Compound; Case; Functional; Remark; Distance r(F–B) to the nearest B (counting atoms neighbouring F or its initial position) [Å]; F–B stretching force constant for the nearest B among the neighbors of F and of its initial site [eV/Å²]; F–B distance for the 2nd to 3rd nearest B atoms among the neighbors of F and of its initial site [Å]; F–B bond-stretching force constant k (2nd–3rd closest B among the neighbours of F and of its original site) [eV/Å²]; d(F–B) for the 4th closest B atom among the neighbours of F and of its initial site [Å]; Stretching constant k(F–B) for the 4th nearest B among atoms neighboring F or its starting site [eV/Å²]
c-BP; F_P, charge +1, 1 unpaired electron, F relaxed off the site; DFT-PBEsol; from a small supercell, whose images affect the defect strongly; 1.47; 12.1; 2.44; -0.7; 2.47; -0.4